First-principles data

rhombohedral BiFeO3 [R3c], +3% biaxial strain in the (0001) plane, other dimensions held; DFT-PBE; net magnetization: 0.00 μB per atom; vs lab value: BiFeO3 (perovskite): saturation moment per atom 0.01 μB (in a saturating field, 5 K, weak ferromagnetism of canted antiferromagnet, epitaxial film, SQUID magnetometry)
TiWNi<sub>2</sub> [No. 123]; WC (remark: doubtful); net magnetization: 0.00 μB per atom
Cd<sub>2</sub>CoGeO<sub>5</sub> [No. 4]; PBE+U; net magnetization: 0.33 μB per atom
FeCoB2 [Cc]; DFT-r2SCAN; net magnetization: 0.29 μB per atom
spinel copper cobaltite; PBE+U (remark: doubtful: the cells may be in different spin or electronic states, so their differences needn't come from the stated change); net magnetization: 0.79 μB per atom
MnAu<sub>2</sub> [No. 139]; DFT-PBEsol; net magnetization: 1.32 μB per atom; vs lab value: saturation moment per atom 1.16 μB (tetragonal, in a saturating field, field-induced ferromagnetic state, extrapolated to infinite field and 0 K, magnetization)
Cs<sub>2</sub>Co<sub>3</sub>HfF<sub>12</sub> [No. 166]; PBE+U; net magnetization: 0.17 μB per atom
In<sub>2</sub>Al<sub>2</sub>V<sub>2</sub>O<sub>9</sub> [No. 55]; PBE+U; net magnetization: 0.13 μB per atom